First-principles data

Crystal	Symmetry	Functional	Heat of formation [eV/atom]	lab value
HfSnO4	P2/c	HSE06+D3	-2.7	-
RbScP4O12	No. 15	r²SCAN+rVV10	-2.6	-
Cr5Se8	No. 12	DFT-r2SCAN	-0.8	-
La4Ge2Cl3	No. 164	rev-vdW-DF2	-1.6	-
Ba6PtAu	No. 163	DFT-r2SCAN	-0.5	-
ZnAlON	No. 29	DFT-r2SCAN	-1.7	-
Cs3Cr2Br9	No. 194	DFT-r2SCAN	-1.6	-
pyroxene-type BiGaO3	-	DFT-r2SCAN	-1.7	-
NaYP4O12	No. 9	r²SCAN+rVV10	-2.7	-
CaPo	Fm-3m	DFT-r2SCAN	-1.6	-
Re3Fe13	Amm2	DFT-r2SCAN	0.1	-
orthorhombic yttrium tungstate	-	DFT-r2SCAN	-2.8	formation enthalpy = -4740 kJ/mol
Sc5Se3	No. 62	DFT-r2SCAN	-1.2	-
Sc4SiTe3	P63/mmc	r²SCAN+rVV10	-1.2	-
KZr2Te4	No. 166	optB86b-vdW	-1.0	-
ZnIn2SnO6	No. 146	DFT-HSE06	-1.6	-